Computed values

At the a learned potential level, melt-quenched amorphous gallium-germanium-tellurium (5 at.% Ga, 32 at.% Ge and 63 at.% Te) shows a density of 5.314 g/cm³, a number density of 29.88 atoms/nm³ and a mean coordination of 2.888.

At the r²SCAN level, melt-quenched amorphous Ta21.4Hf4.2Zr4.2O70.2 (remark: a learned potential made the glass) shows a static dielectric constant of 19.5.

At the r2SCAN with HSE06's shift level, melt-quenched amorphous Hf18.5Sc17.8O63.7 (remark: a learned potential made the glass) shows a calculated Tauc gap of 5.43 eV and a refractive index at 633 nm of 2.102.

According to r2SCAN+rVV10, amorphous Si56H34C10 at 2.097 g/cm³ (remark: a learned potential made the glass) has a Young's modulus of 84.5 GPa, a mean coordination of 4.02, a mean bond length of 2.283 Å, a formation energy of 0.130 eV/atom and a pressure of 3.0 GPa.

According to r2SCAN+rVV10, melt-quenched amorphous germanium-arsenic-selenium (42 at.% Ge, 24 at.% As and 34 at.% Se) (remark: a learned potential made the glass) has a density of 4.879 g/cm³, a Young's modulus of 36.4 GPa, a mean coordination of 3.07, a mean bond length of 2.466 Å and a formation energy of -0.0418 eV/atom.

At the r2SCAN with HSE06's shift level, melt-quenched amorphous Zr0.41La0.32Al0.27O1.705 (remark: a learned potential made the glass) shows a calculated Tauc gap of 5.39 eV and a refractive index at 633 nm of 2.036.

According to r²SCAN, melt-quenched amorphous In28.2Mg6.9Si5.2O59.7 (remark: a learned potential made the glass) has a static dielectric constant of 13.6.

At the r2SCAN+rVV10 level, melt-quenched amorphous Zr19.8Al17.5O56.4N6.3 (remark: a learned potential made the glass) shows a density of 4.627 g/cm³, a Young's modulus of 156 GPa, a mean coordination of the cations of 5.52, a mean bond length of 2.015 Å and a formation energy of -3.25 eV/atom.

At the r²SCAN level, melt-quenched amorphous Y20.2Hf7.3Zr7.3Si1.8O63.3 (remark: a learned potential made the glass) shows a static dielectric constant of 21.3.

According to r2SCAN with HSE06's shift, melt-quenched amorphous Sn22.5Mg11.6Zn4.7O61.2 (remark: a learned potential made the glass) has a refractive index at 633 nm of 1.967.

At the r2SCAN with HSE06's shift level, melt-quenched amorphous germanium-tellurium-selenium (5 at.% Ge, 64 at.% Te and 31 at.% Se) (remark: a learned potential made the glass) shows a refractive index at 1550 nm of 4.265.

At the r2SCAN with HSE06's shift level, melt-quenched amorphous Al19.7Lu8Hf6.8Si3.4O62 (remark: a learned potential made the glass) shows a calculated Tauc gap of 5.82 eV and a refractive index at 633 nm of 1.800.

According to r²SCAN, amorphous Co64B27Si9 (remark: a learned potential made the glass) has a density of 7.679 g/cm³, a mean coordination of 11.7, a mean bond length of 2.355 Å and a formation energy of -0.0675 eV/atom.

According to r²SCAN, melt-quenched amorphous Si24.9Zr7.5B3.2O54.1N10.3 (remark: a learned potential made the glass) has a static dielectric constant of 6.87.

According to r2SCAN+rVV10, melt-quenched amorphous Si19.8B10.7Na9.1O60.3 (remark: a learned potential made the glass) has a density of 2.215 g/cm³, a Young's modulus of 45.0 GPa, a mean coordination of the cations of 4.08, a mean bond length of 1.817 Å and a formation energy of -2.74 eV/atom.

According to r2SCAN with HSE06's shift, melt-quenched amorphous Sn24In8.6Zn3.2O64.2 (remark: a learned potential made the glass) has a calculated Tauc gap of 2.24 eV and a refractive index at 633 nm of 2.084.

According to r2SCAN with HSE06's shift, amorphous La50Si27Te23 oxide (remark: a learned potential made the glass) has a calculated Tauc gap of 4.27 eV and a refractive index at 633 nm of 1.938.

At the r2SCAN+rVV10 level, melt-quenched amorphous germanium-silicon-sulfur (10 at.% Ge, 5 at.% Si and 85 at.% S) (remark: a learned potential made the glass) shows a density of 2.174 g/cm³, a Young's modulus of 11.0 GPa, a mean coordination of 2.30, a mean bond length of 2.136 Å and a formation energy of -0.131 eV/atom.

According to r2SCAN with HSE06's shift, melt-quenched amorphous germanium-arsenic-tellurium-selenium (17 at.% Ge, 30 at.% As, 17 at.% Te and 36 at.% Se) (remark: a learned potential made the glass) has a refractive index at 1550 nm of 3.070.

At the r2SCAN with HSE06's shift level, melt-quenched amorphous Ga5.5Si5.5Te23.3O65.8 (remark: a learned potential made the glass) shows a calculated Tauc gap of 3.83 eV and a refractive index at 633 nm of 2.024.

According to r²SCAN, melt-quenched amorphous Al20.2Si12.7Y4.5O62.5 (remark: a learned potential made the glass) has a formation energy of -3.126 eV/atom.

At the r2SCAN+rVV10 level, melt-quenched amorphous SiC0.538 (2.462 g/cm3) (remark: a learned potential made the glass) shows a Young's modulus of 170 GPa, a mean bond length of 2.067 Å, a formation energy of 0.272 eV/atom and a pressure of -5.9 GPa.

At the r2SCAN with HSE06's shift level, amorphous As17Ge5Se49Te29 (remark: a learned potential made the glass; this method failed a lab check: Tauc gap, between like materials) shows a calculated Tauc gap of 1.14 eV.

According to r2SCAN with HSE06's shift, melt-quenched amorphous Sn24.7Si8.7O66.7 (remark: a learned potential made the glass) has a calculated Tauc gap of 2.83 eV and a refractive index at 633 nm of 1.918.

According to r²SCAN, melt-quenched amorphous Ti17.6W11.8O70.6 (remark: a learned potential made the glass) has a static dielectric constant of 19.4.

According to r²SCAN, melt-quenched amorphous gallium-arsenic-antimony-selenium (7 at.% Ga, 16 at.% As, 18 at.% Sb and 59 at.% Se) (remark: a learned potential made the glass) has a static dielectric constant of 17.6.

According to r2SCAN+rVV10, amorphous Hf59Zr41 oxide (remark: a learned potential made the glass) has a density of 7.826 g/cm³, a Young's modulus of 149 GPa, a mean coordination of the cations of 6.49, a mean bond length of 2.118 Å and a formation energy of -3.70 eV/atom.

At the r2SCAN with HSE06's shift level, melt-quenched amorphous germanium-arsenic-selenium (39 at.% Ge, 22 at.% As and 39 at.% Se) (remark: a learned potential made the glass) shows a refractive index at 1550 nm of 3.747.

According to r2SCAN+rVV10, amorphous Zn49In38Sn13 oxide (remark: a learned potential made the glass) has a density of 6.325 g/cm³, a Young's modulus of 108 GPa, a mean coordination of the cations of 5.00, a mean bond length of 2.077 Å and a formation energy of -1.68 eV/atom.

According to r²SCAN, melt-quenched amorphous Al23.7P8.8B4O63.5 (remark: a learned potential made the glass) has a static dielectric constant of 6.18.

According to r²SCAN, melt-quenched amorphous Sc16.7Ta16.7O66.7 (remark: a learned potential made the glass) has a static dielectric constant of 20.2.

According to r²SCAN, amorphous Hf79Si13Al8 oxide (remark: a learned potential made the glass) has a static dielectric constant of 15.6.